Computed values

LAK on r²SCAN geometries run on a-InGaZnO4, In atom (bonded to 6 O at 2.07 to 2.41 Å), defect-free, quenched sample 1 (remark: such values missed their lab check, which had only other elements; a learned potential made the glass) finished: quadrupole coupling constant C_Q of ¹¹⁵In = 264 MHz
LAK on r²SCAN geometries run on amorphous indium zinc oxide with an atomic In:Zn ratio of 2:1, In atom (bonded to 6 O; 2.81 Å from the defect) at an O vacancy holding one H (charge -1; as H on metal; the missing O was bonded to 3 In and 1 Zn; nearest metals Zn at 1.8 Å, In at 1.8 Å, In at 2.2 Å, Zn at 2.9 Å and In at 3.2 Å) (remark: such values missed their lab check, which had only other elements; a learned potential made the glass; it may ionize in a larger cell; metals trap two of the electrons, and in HSE06 such forms are almost never as stable as charge +1; the sign means little, as η is near 1) finished: quadrupole coupling constant C_Q of ¹¹⁵In = 254 MHz
LAK on r²SCAN geometries run on amorphous In-Ga-Zn-O (In:Ga:Zn = 2:1:1), In atom (neighbours O at 2.14, 2.17, 2.22, 2.26 and 2.31 Å; H at 1.97 Å; nearest metal Zn at 3.02 Å; 1.97 Å from the defect) at an O vacancy holding one H (charge +1; as H on metal; the missing O was bonded to 2 In, 1 Ga and 1 Zn; nearest metals In at 2.1 Å, Zn at 2.2 Å, In at 2.2 Å, Ga at 2.5 Å and Zn at 3.0 Å) (remark: such values missed their lab check, which had only other elements; a learned potential made the glass) finished: quadrupole coupling constant C_Q of ¹¹⁵In = 147 MHz, electric-field-gradient (EFG) asymmetry η = 0.89
r2SCAN run on a-In2O3, In atom (with a share of the trapped electrons; neighbours O at 2.13, 2.16 and 2.19 Å; nearest metal In at 3.18 Å; 2.95 Å from the defect) at interstitial H (charge -1; as a hydroxyl; nearest metals In at 2.9 Å, In at 2.9 Å, In at 2.9 Å, In at 3.0 Å and In at 3.0 Å) (remark: such values missed their lab check, which had only other elements; a learned potential made the glass; it may ionize in a larger cell; metals trap two of the electrons, and in HSE06 such forms are almost never as stable as charge +1; includes a lasting rearrangement of the glass) finished: quadrupole coupling constant C_Q of ¹¹⁵In = 171 MHz, electric-field-gradient (EFG) asymmetry η = 0.60
HSE06 on r²SCAN geometries run on amorphous indium zinc oxide with an atomic In:Zn ratio of 1:3, In atom (bonded to 5 O; 2.36 Å from the defect) at interstitial H (charge -1; as a hydroxyl; nearest metals Zn at 2.2 Å, In at 2.4 Å, Zn at 2.5 Å, In at 2.6 Å and Zn at 2.6 Å) (remark: such values missed their lab check, which had only other elements; a learned potential made the glass; it may ionize in a larger cell; metals trap two of the electrons, and in HSE06 such forms are almost never as stable as charge +1; includes a lasting rearrangement of the glass) finished: quadrupole coupling constant C_Q of ¹¹⁵In = 229 MHz
LAK on r²SCAN geometries run on amorphous In-Ga-Zn-O (In:Ga:Zn = 3:1:1), In atom (bonded to 5 O; 3.15 Å from the defect) at an O vacancy (charge +2; the missing O was bonded to 3 In; nearest metals In at 2.6 Å, In at 2.6 Å, In at 2.7 Å, In at 3.1 Å and In at 3.5 Å) (remark: such values missed their lab check, which had only other elements; a learned potential made the glass) finished: quadrupole coupling constant C_Q of ¹¹⁵In = -108 MHz
LAK on r²SCAN geometries run on amorphous In-Ga-Zn oxide (In:Ga:Zn = 4:2:3), In atom (bonded to 6 O; to 5 O without the defect; 4.00 Å from the defect) at an O vacancy holding two H (charge 0; as two H on metals; the missing O was bonded to 3 In; nearest metals In at 2.0 Å, In at 2.2 Å, In at 2.3 Å, Ga at 3.0 Å and Zn at 3.1 Å) (remark: such values missed their lab check, which had only other elements; a learned potential made the glass) finished: quadrupole coupling constant C_Q of ¹¹⁵In = -284 MHz
r2SCAN run on amorphous In-Ga-Zn-O (In:Ga:Zn = 4:1:1), In atom (bonded to 6 O; 3.76 Å from the defect) at an O vacancy holding one H (charge +1; as H on metal; the missing O was bonded to 3 In and 1 Zn; nearest metals Zn at 1.9 Å, In at 2.1 Å, In at 2.2 Å, In at 2.4 Å and In at 3.6 Å) (remark: such values missed their lab check, which had only other elements; a learned potential made the glass) finished: quadrupole coupling constant C_Q of ¹¹⁵In = -293 MHz, electric-field-gradient (EFG) asymmetry η = 0.61
r2SCAN run on amorphous In-Ga-Zn-O (In:Ga:Zn = 1:1:2), In atom (neighbours O at 2.03, 2.05, 2.05 and 2.09 Å; nearest metal In at 3.27 Å; 2.46 Å from the defect) at an O vacancy (charge +2; the missing O was bonded to 2 In and 1 Ga; nearest metals In at 2.2 Å, Ga at 2.5 Å, In at 2.5 Å, Zn at 3.4 Å and In at 3.9 Å) (remark: such values missed their lab check, which had only other elements; a learned potential made the glass; includes a lasting rearrangement of the glass) finished: quadrupole coupling constant C_Q of ¹¹⁵In = 263 MHz, electric-field-gradient (EFG) asymmetry η = 0.48
HSE06 on r²SCAN geometries run on amorphous In-Ga-Zn-O (In:Ga:Zn = 2:2:1), In atom (bonded to 5 O; 3.07 Å from the defect) at interstitial H (charge +1; as a hydroxyl; nearest metals In at 2.4 Å, In at 2.6 Å, Ga at 2.7 Å, In at 3.1 Å and In at 3.3 Å) (remark: such values missed their lab check, which had only other elements; a learned potential made the glass; includes a lasting rearrangement of the glass) finished: quadrupole coupling constant C_Q of ¹¹⁵In = -190 MHz
LAK on r²SCAN geometries run on amorphous In-Zn oxide (In:Zn = 5:1), In atom (bonded to 5 O; 2.15 Å from the defect) at an O vacancy (charge +2; the missing O was bonded to 4 In; nearest metals In at 2.1 Å, In at 2.2 Å, In at 2.3 Å, In at 2.3 Å and In at 3.4 Å) (remark: such values missed their lab check, which had only other elements; a learned potential made the glass; includes a lasting rearrangement of the glass) finished: quadrupole coupling constant C_Q of ¹¹⁵In = 239 MHz
HSE06 on r²SCAN geometries run on amorphous In-Ga oxide (In:Ga = 3:1), In atom (bonded to 6 O; to 7 O without the defect; 3.97 Å from the defect) at interstitial H (charge -1; as H on metal; nearest metals In at 1.8 Å, In at 2.1 Å, In at 3.1 Å, In at 3.5 Å and In at 3.7 Å) (remark: such values missed their lab check, which had only other elements; a learned potential made the glass; usually not the lowest form at this charge) finished: quadrupole coupling constant C_Q of ¹¹⁵In = -101 MHz
HSE06 on r²SCAN geometries run on amorphous In-Ga-Zn-O (In:Ga:Zn = 1:3:2), In atom (neighbours O at 2.05, 2.06, 2.08 and 2.11 Å; nearest metal Zn at 3.10 Å; 3.49 Å from the defect) at interstitial H (charge +1; as a hydroxyl; nearest metals Zn at 2.5 Å, In at 2.7 Å, Zn at 2.8 Å, Ga at 3.0 Å and Zn at 3.0 Å) (remark: such values missed their lab check, which had only other elements; a learned potential made the glass) finished: quadrupole coupling constant C_Q of ¹¹⁵In = 304 MHz, electric-field-gradient (EFG) asymmetry η = 0.19
r2SCAN run on amorphous indium zinc oxide with an atomic In:Zn ratio of 1:1, In atom (bonded to 6 O; to 5 O without the defect; 2.91 Å from the defect) at an O vacancy (charge +2; the missing O was bonded to 2 In and 1 Zn; nearest metals In at 2.1 Å, Zn at 2.2 Å, In at 2.3 Å, Zn at 2.9 Å and In at 2.9 Å) (remark: such values missed their lab check, which had only other elements; a learned potential made the glass) finished: quadrupole coupling constant C_Q of ¹¹⁵In = -202 MHz, electric-field-gradient (EFG) asymmetry η = 0.30
r2SCAN run on amorphous In-Ga-Zn oxide (In:Ga:Zn = 2:1:2), In atom (bonded to 5 O and 1 H; to 5 O without the defect; 1.88 Å from the defect) at interstitial H (charge -1; as H on metal; nearest metals Zn at 1.8 Å, In at 1.9 Å, Zn at 2.4 Å, In at 3.3 Å and Zn at 3.4 Å) (remark: such values missed their lab check, which had only other elements; a learned potential made the glass; usually not the lowest form at this charge) finished: quadrupole coupling constant C_Q of ¹¹⁵In = 225 MHz, electric-field-gradient (EFG) asymmetry η = 0.48
LAK on r²SCAN geometries run on amorphous In-Ga-Zn-O (In:Ga:Zn = 1:1:4), In atom (bonded to 5 O; 3.80 Å from the defect) at an O vacancy holding one H (charge -1; as H on metal; the missing O was bonded to 1 In and 3 Zn; nearest metals Ga at 1.5 Å, In at 1.8 Å, Zn at 2.5 Å, Zn at 2.6 Å and Zn at 3.3 Å) (remark: such values missed their lab check, which had only other elements; a learned potential made the glass; metals trap two of the electrons, and in HSE06 such forms are almost never as stable as charge +1) finished: quadrupole coupling constant C_Q of ¹¹⁵In = -50 MHz